| compound | space group | case | theory | remark | ⁶⁹Ga isotropic hyperfine coupling [MHz] | b(⁶⁹Ga) (axial hf term, A∥ = a + 2b) [MHz] |
|---|---|---|---|---|---|---|
| wurtzite GaN | P63mc, #186 | arsenic replacing nitrogen paired with zinc replacing gallium, charge 0, spin 1/2, about Cs symmetry, nucleus: Ga with 4 N at 1.93 to 1.97 Å, 3.24 Å from the atom with the most spin | DD-PBE0 on HSE06 geometries | the isotropic part lacks core polarization | -11.7 | 0.58 |
| beta-Ga2O3 | - | rhenium replacing gallium, charge +3, spin 1/2, on the Ga site with 6 O at a mean 2.00 Å, about Cs symmetry, nucleus: Ga with 6 O at 1.89 to 2.16 Å, 3.17 Å from the atom with the most spin, mean of 2 alike | DD-PBE0 on HSE06 geometries | the isotropic part lacks core polarization | 102 | 4.28 |